First-principles data

wurtzite GaN (No. 186), As dopant on a N site next to a Be dopant on a Ga site, charge 0, spin 1/2, about Cs symmetry, nucleus: As with 1 Be at 2.28 Å and 3 Ga at 2.29 to 2.30 Å, part of the defect and with the most spin by HSE06 hybrid DFT (remark: the isotropic part lacks core polarization; in a test radical the isotropic part was over 25% off the all-electron value) -> ⁷⁵As principal hyperfine coupling constant of smallest magnitude 5.87 MHz, ⁷⁵As A-tensor principal value (second largest in magnitude) 6.18 MHz, ⁷⁵As A-tensor principal value A_3 (ordered by increasing magnitude) 597 MHz